We ran r²SCAN on cubic spinel cadmium indium oxide (+2.4% biaxial strain parallel to (111)) and found that its strain energy per atom is 11.76 meV atom⁻¹ and its average in-plane normal stress (+ tensile, − compressive) is 5.523 GPa. When TiSi2-type RuAl2 (uniaxial strain ∥ [010]: +0.75%) is calculated with HSE06, the first-shell Al bond distance (max.) is 2.752 Å and the average lateral strain is -0.122 %. When BaGeS2 in Pm is calculated with PBEsol+D3, the conduction-band effective mass is 0.63 m_e. We ran LDA on RbZnAs in P63/mmc and found that its conduction-band effective mass is 0.04 m_e. When Ti4Si3Ge in Cm is calculated with LDA, the E_form is -0.80 eV/atom. We ran GGA-PBEsol on MnNi3Ga2 in P-3m1 and found that its E_form is -0.33 eV/atom. We ran r²SCAN on AgPdSn in R-3m and found that its mean density of states in a window of roughly ±0.2 eV centred on E_F is 0.368 states/eV per atom, its direction-averaged ω_p is 5.913 eV, its Drude plasma frequency for light polarized in the basal plane is 6.571 eV, its Drude ħω_p (c-axis component) is 4.304 eV, its directionally averaged resistivity–mean free path product is 12.71 10⁻¹⁶ Ω m² and its ab-plane ρ × λ is 10.72 10⁻¹⁶ Ω m². When V2Sn in I4/mmm is calculated with r2SCAN+D3(BJ), the mean density of states in a window of roughly ±0.2 eV centred on E_F is 0.630 states/eV per atom, the mean carrier speed at the Fermi energy is 3.414 10⁵ m/s, the direction-averaged ω_p is 3.939 eV, the Drude plasma frequency for light polarized in the basal plane is 3.908 eV, the Drude ħω_p (c-axis component) is 4.000 eV and the directionally averaged resistivity–mean free path product is 12.74 10⁻¹⁶ Ω m².